Simulation summary

[r2SCAN+rVV10] a vacancy of O at the 180° domain wall on (100) in polar orthorhombic (Pca21) HfO2, with the tetragonal pattern reversed and the polar layers in register, charge 0, defect at (0.25, 0.25, 0.25) of the non-polar parent's cell, 4-fold O site, one defect per 51 Å² of wall (remark: not checked against measurements): binding energy to the wall (positive if they attract) = 0.093 eV, size of its energy difference between the two domains = 0.000 eV